HCOOH* on Ru(10-15) at an acac precoverage of 1.8 nm⁻², 1.69 nm² cell, acac: acetylacetonate; r2SCAN+rVV10//rev-vdW-DF2 (remark: the same calculation in rev-vdW-DF2 missed its lab check on clean surfaces); adsorption energy (negative values indicate binding): -1.86 eV
RhCl(PF3)2 adsorbed on Rh(111) precovered with 15.9 Zn per nm², 1.57 nm² cell; optB88-vdW//rev-vdW-DF2 (remark: the same calculation in rev-vdW-DF2 missed its lab check on clean surfaces; it may split as it lands); adsorption energy (negative values indicate binding): -2.76 eV; ΔE_ads relative to the clean surface (positive = weaker adsorption): 0.63 eV
SiH₃CH₃/CoSi₂(111) (Si-terminated, Si precoverage 16.1 nm⁻²), periodic surface cell of 1.12 square nanometres; r2SCAN+rVV10//rev-vdW-DF2 (remark: the same calculation in rev-vdW-DF2 missed its lab check on clean surfaces); adsorption energy (negative values indicate binding): -0.26 eV; ΔE_ads relative to the clean surface (positive = weaker adsorption): 0.02 eV
H2 adsorbed on Si-terminated tetragonal MoSi2(112) precovered with 8.1 Cl per nm², 1.24 nm² cell; optB88-vdW//rev-vdW-DF2 (remark: the same calculation in rev-vdW-DF2 missed its lab check on clean surfaces; the surface itself rearranges; the layer rearranges into a lower form than its reference; may include a further rebuilding of the surface); adsorption energy (negative values indicate binding): -0.09 eV; ΔE_ads relative to the clean surface (positive = weaker adsorption): -0.01 eV
Ir(EtCp)(cod) adsorbed on Ir(100), cod: 1,5-cyclooctadiene; rev-vdW-DF2 (remark: this method missed its lab check); adsorption energy (negative values indicate binding): -1.81 eV; formation energy with Ir(s), CH₄(g) and H₂(g) as reference states: 13.59 eV
C₂H₆ on the Al-terminated (100) surface of NiAl; RPBE//rev-vdW-DF2 (remark: the same calculation in rev-vdW-DF2 missed its lab check); adsorption energy (negative values indicate binding): 0.08 eV; formation energy (reference species: CH₄(g), H₂(g)): 0.91 eV
BH3 adsorbed on Mo(110) precovered with 2.7 N(CH3)2 per nm², 1.12 nm² cell; optB88-vdW//rev-vdW-DF2 (remark: the same calculation in rev-vdW-DF2 missed its lab check on clean surfaces); adsorption energy (negative values indicate binding): -2.86 eV; ΔE_ads relative to the clean surface (positive = weaker adsorption): -0.05 eV
fluorine adatom on Si-terminated Mo₃Si(110) bearing 17.7 preadsorbed fluorine atoms per square nanometre, periodic surface cell of 1.35 square nanometres; optB88-vdW//rev-vdW-DF2 (remark: the same calculation in rev-vdW-DF2 missed its lab check on clean surfaces; the surface itself rearranges; the layer rearranges into a higher form than its reference, and a lower one may exist); adsorption energy (negative values indicate binding): -3.95 eV; ΔE_ads relative to the clean surface (positive = weaker adsorption): 1.13 eV
Co(CO)₃(NO) adsorbed on the Si-precovered (13.7 nm⁻²), Co/Si-terminated (100) surface of CoSi, periodic surface cell of 1.17 square nanometres; r2SCAN+rVV10//rev-vdW-DF2 (remark: the same calculation in rev-vdW-DF2 missed its lab check on clean surfaces; an adsorbed state may be short-lived; the slab's lower magnetic state isn't used); adsorption energy (negative values indicate binding): -2.04 eV
CH₄ on Ge(111) terminated by one H atom per surface Ge atom, undissociated, 0.80 molecules/nm²; RPBE-D3//r2SCAN+rVV10 (remark: not checked against measurements); E_ads (negative for stable adsorption): -0.11 eV
SiH₂Cl₂* on Ni/Si-terminated NiSi(111) precovered with 8.6 CO/nm², periodic surface cell of 1.16 square nanometres; optB88-vdW//rev-vdW-DF2 (remark: the same calculation in rev-vdW-DF2 missed its lab check on clean surfaces; the surface itself rearranges); adsorption energy (negative values indicate binding): -0.54 eV; ΔE_ads relative to the clean surface (positive = weaker adsorption): -0.05 eV